MACE-MPA-0 (machine-learned potential) run on rock-salt indium nitride (Fm-3m, cubic), neutral In vacancy defect (v(In)), supercell of 32 atoms, under nitrogen-rich conditions finished: formation energy = 2.5 eV
PBE+D3(BJ) run on monoclinic Al3BP4 (Cm, monoclinic), neutral Al vacancy defect (v(Al)) (site 1 of 3), 32-atom host supercell, chemical potentials taken from the elemental phases (remark: doubtful: it includes the strain energy of another functional's geometry) finished: formation energy = 3.3 eV
GGA-PBE run on monoclinic ScInSi2O7 (C2, monoclinic), neutral O vacancy defect (v(O)) (site 3 of 4), 33-atom host supercell, chemical potentials taken from the elemental phases finished: formation energy = 5.1 eV
MACE-MPA-0 (machine-learned potential) run on Ba2TiNbO6 (P4/mmm), neutral Ti-on-Ba antisite, 30-atom cell, from the pure elements finished: formation energy = 3.2 eV